Calculations on MnFePd6 in P4/mmm (in the unit cell of MnFeNi6) with DFT-PBE yield a mean nearest-neighbor separation of 2.509 Å and a ⟨d⟩ from the Pd site to its 12 NNs of 2.515 Å.

Calculations on Ba3SiS in P3m1 (at a pressure of 2 GPa) with HSE06@PBE yield a computed minimum vertical band gap of 0.936 eV.

Calculations on Al3P2As in P3m1 with PBEsol+D3 yield a cell volume per atom of 21.0 Å3/atom.

With HSEsol, we obtain for Cu2InScO4 in P-3m1 (in the unit cell of Cu2InAlO4) a computed band gap of 2.13 eV.